Calculated properties

Lu3GaO (lutetium gallium oxide) (space group Pm-3m, cubic) was studied in MACE-MPA-0 (machine-learned potential), where its compression modulus equals 89 GPa. Within HISS, C32H30O8S2 (space group P-1, triclinic) (P = 1.5 GPa) is found to have a calculated E_gap of 1.3 eV.